Calculated properties

crystal	symmetry	case	lab value	theory	result
Sc3Co2Ge3	Cmcm	-	-	r²SCAN	largest local moment 1.07 μ_B; saturation magnetization 0.00 T; abs(P(EF)) 0.00 %; min(E_non-FM) − EFM -7 meV per magnetic atom
Er4O4S3	Amm2	-	-	r²SCAN	calculated density 7.68 g/cm3; formation energy with respect to competing phases 30 meV atom⁻¹
Hf6N5	C2/m	-	-	r²SCAN	DFT-r2SCAN adsorption energy of atomic hydrogen -0.43 eV; DFT-r2SCAN adsorption energy of atomic chlorine -2.54 eV; hydrogen adsorption energy minus chlorine adsorption energy with the r2SCAN meta-GGA functional 2.11 eV
As4Se4	P21/c	-	formation enthalpy = -154 kJ/mol, or -0.2 eV/atom (monoclinic, 298.15 K)	r2SCAN+rVV10	heat of formation -0.11 eV atom⁻¹
Sc3Rh4Zn	R-3m	(11-23) face	-	r²SCAN	surface energy σ 1.98 J/m²
BiSc6O12	R-3	-	-	r²SCAN	calculated density 4.98 g/cm3; formation energy with respect to competing phases 73 meV atom⁻¹; cohesive energy 6.33 eV atom⁻¹; DOS at the Fermi level 0.38 per eV per atom
Co14Al	P42/mnm	-	-	r²SCAN	largest local moment 2.05 μ_B; saturation magnetization 1.77 T; abs(P(EF)) 68 %; min(E_non-FM) − EFM 180 meV per magnetic atom
chalcopyrite AgAlSe2	-	-	-	r²SCAN	donor level depth EC − ED (hydrogenic model) 33.4 meV; orbit radius of a donor electron in the hydrogenic model 25.6 Å; total (electronic + ionic) dielectric constant ε0 for screening of a point charge 8.4
Ca7Ti8GeTe8O48	P312	-	-	HSEsol	heat of formation -2.30 eV atom⁻¹
Sr5Ga6O14	P21/c	Ni at an interstitial site	-	the study of a defect (r2SCAN, against HSE06's band edges)	defect formation energy at mid-gap under the most favorable growth conditions 1.76 eV; interstitial formation energy at mid-gap (elemental reference) 1.76 eV
PrIn2Bi	P4/mmm	(101) face	-	r²SCAN	work function φ 3.52 eV
Hf2S	P63/mmc	He at an interstitial site	-	r²SCAN	change in the cell's net magnetic moment due to a single helium interstitial 0.00 μ_B
MgZn2Te3	Cc	-	-	the study of doping limits (r2SCAN, against HSE06's band edges)	n-type doping limit below the conduction band minimum 0.38 eV; p-type doping limit above the VBM -0.22 eV; lesser of the p-type doping limit above EV and the n-type doping limit below EC -0.22 eV
Au3In20VSe32	Cm	-	-	r2SCAN+rVV10	heat of formation -0.60 eV atom⁻¹
La2NiOsO6	P21/c	-	-	r²SCAN	G 57 GPa; Young's modulus E 154 GPa
GdAuIn	P-62m	-	-	r²SCAN	bulk modulus 91 GPa